We ran r2SCAN+D3(BJ) on a substitutional vanadium impurity at the tungsten site (next to 5 S and 1 Te) in a sheet of S3 Te1 W2 (on 1 of 12 sublattice sites) (remark: doubtful) and found that its ionization energy is 5.8 eV.
When a (10-11)-oriented surface of magnesium zinc nitride (MgZn2N2) [P-3m1] (12.8 Å thick) is calculated with optPBE-vdW, the ionization energy is 4.0 eV.
We ran PBEsol on a (010)-oriented surface of rubidium potassium iodide (RbK2I3) [Immm] (10.7 Å thick) and found that its ionization energy is 5.7 eV.
When an Al3 As1 Sb2(10-10) slab [P6_3mc] (7.3 Å thick) is calculated with MGGAC, the ionization energy is 5.5 eV.
When the (100) surface of Al3BP3As [Pmm2] (9.2 Å film) is calculated with vdW-DF3-opt2, the ionization energy is 5.3 eV.
When a (111)-oriented surface of Ra2Sn intermetallic [Fm-3m] (4.9 Å thick) is calculated with HSE06, the ionization energy is 2.3 eV.
When a slab cut parallel to the (11-20) plane of potassium iridium sulfide (KIrS2) (roughly 11 angstroms thick, using the ordered phase's crystallographic axes, outermost potassium atoms replaced by cesium) is calculated with LDA, the ionization energy is 2.9 eV.
We ran HISS on a (111)-oriented surface of thallium rhenium chloride (Tl2ReCl6) [Fm-3m] (22.5 Å thick) (remark: not the ground state) and found that its ionization energy is 7.5 eV.